Computed values

We ran DFT-r2SCAN on Ge2IrNi (space group P21/m) and found that its avg. NN distance at the Ir site (6 neighbors) is 2.519 Å.